Simulation summary

| formula | system | theory | remark | shortest distance from the molecule's N to the surface's Ta [Å] | shortest distance from the molecule's Ta to the surface's N [Å] | height of the precursor's Ta above the undisturbed layer's top heavy atom [Å] | net Bader charge of the adsorbed molecule [e] |
|---|---|---|---|---|---|---|---|
| uncovered cubic TaN(100) in a distorted form | pentakis(dimethylamido)tantalum adsorbed on a full inhibitor layer of bis(dimethylamino)dimethylsilane (bound by SiMe2(NMe2)2 → SiC4H12N* + C2H6N*; 1.3 per nm²), less one molecule per cell,, 1.54 nm² cell | r²SCAN+rVV10 | the ideal slab's distortion is peculiar to this cell | 2.23 | 2.11 | -0.6 | -0.32 |